DFT results

Crystal  Space group  Case  Method  Remark  Result
Zr5AgIn3  P63/mcm  r2SCAN structure  LAK + Boltzmann transport with a constant mean free path  the same calculation in r2SCAN missed its lab check; so anisotropic that a polycrystal's value can lie far from the mean  apparent carrier density from the size of the mean Hall coefficient at 295 K 3.56 ×10²² cm⁻³; Hall mobility at 295 K per nm of mean free path 0.957 cm²/(V s)
amorphous In-Ga mixed oxide with a molar In-to-Ga ratio of 2:1  -  O atom (bonded to 2 In and 1 Ga; 3.57 Å from the defect) at an O vacancy (charge 0; the missing O was bonded to 1 In and 2 Ga; nearest metals In at 1.7 Å, Ga at 1.8 Å, Ga at 2.5 Å, Ga at 3.3 Å and In at 3.4 Å)  LAK on r2SCAN geometries  such values missed their lab check; a learned potential made the glass; includes a lasting rearrangement of the glass  quadrupole coupling C_Q of ¹⁷O -5.09 MHz
freestanding HfO2 membrane with (101) faces and 8 cation layers, derived from the polar oIII polymorph (Pca2_1)  -  polar along c, added F⁻/H⁺ ion pairs at 1 per 36 Å² cell, anion on the positive face and cation on the negative  r2SCAN+rVV10  not checked against measurements  change from the bulk in the spacing between cation layers 7 and 8 (counted from the polarization's positive face) -10.9 %
elemental silicon  -  Nb_Si center, charge 0, spin 1/2, about D2d symmetry, nucleus: Si with 4 Si at 2.35 to 2.36 Å, 7.7 Å from the atom with the most spin, mean of 8 alike  DD-PBE0 on HSE06 geometries  -  net spin on the atom (in its Voronoi cell) 0.001 electrons
Ti2Rh  No. 139  at the r2SCAN equilibrium geometry  r2SCAN  -  mean Fermi velocity 4.89 ×10⁵ m/s
gaseous AlH2Cl  -  name: chlorodihydridoaluminium  ωB97X-D3(BJ)  -  Al-H distance (center to ligand) 1.572 Å; Al-Cl distance 2.096 Å; Cl-Al-H angle 118 degrees; H-Al-H angle 125 degrees
zinc-blende GaSb  F-43m  Si on Sb's site, charge -1, no free-carrier scattering, 1e20 defects/cm³  HSE06 (partly with r2SCAN force constants) + T-matrix and Boltzmann transport  the same calculation in r2SCAN missed its lab check on dopants that give free carriers; the defect's scattering is probably a little low  reduction of the lattice thermal conductivity at 300 K 27 %; added thermal resistivity at 300 K 9.1 m K/kW
amorphous InGaZnO4 of low density (5.24 g/cm³)  -  In atom (neighbours O at 2.00, 2.06, 2.12 and 2.12 Å; nearest metal Ga at 3.11 Å; 4.31 Å from the defect) at an O vacancy (charge +1; the missing O was bonded to 2 In and 2 Zn; nearest metals In at 2.2 Å, Zn at 2.4 Å, In at 2.5 Å, Zn at 2.6 Å and Ga at 3.7 Å)  r2SCAN  not checked against measurements; a learned potential made the glass; this method's Ga and In couplings were 30 to 70% too small in two measured radicals; the isotropic part lacks core polarization; this form is never the stable one in HSE06  isotropic ¹¹⁵In hyperfine coupling 85.7 MHz; principal ¹¹⁵In hyperfine value (smallest in size) 82.7 MHz; principal ¹¹⁵In hyperfine value (middle in size) 82.9 MHz; principal ¹¹⁵In hyperfine value (largest in size) 91.6 MHz
(2×2)-O/Ru(0001) (0.25 ML, hcp hollow)  -  C atom (in C7H9; bonded to 3 C, and to Ru of the surface) of the adsorbed product of the step Ru(EtCp)2 → Ru(EtCp)* + EtCp*, areal coverage of 0.99 per square nanometer  PBEsol ΔSCF on r2SCAN+rVV10 geometries  its lab check passed, but had no case like this; the product may have lower forms  core-level C 1s binding energy (from the Fermi level, calibrated to one measured line) 284.45 eV
gas-phase reaction HfMe4 + H2S → HfMe3(SH) + CH4  -  -  transition-state theory on PBE0-D3(BJ)  not checked against measurements; the barrier from the reactants' complex may be much higher  log10 of the rate per molecule in s⁻¹ under 100 Pa of the co-reactant (200 °C) 1.3; log10 of the rate per molecule in s⁻¹ under 100 Pa of the co-reactant (300 °C) 1.6; log10 of the rate per molecule in s⁻¹ under 100 Pa of the co-reactant (400 °C) 1.9
2H-WSe2  P63/mmc  Ga on W's site  r2SCAN+rVV10  this charge state isn't settled  Bader charge of the Ga atom (defect charge -1) 1.08 e
O vacancy in a stack of amorphous SiO2 sandwiched between W(110) electrodes, with an excess of 1.8 O per nm²  -  in a-SiO2, 3.8 Å from the outermost atomic plane of the electrode at interface 2, coordinated by 2 Si, 8.8×10¹³ cm⁻²  HSE06  one site in one model  number of Bader electrons that the electrode gains from the defect 0.07; shortest distance across the vacancy, Si-Si 2.50 Å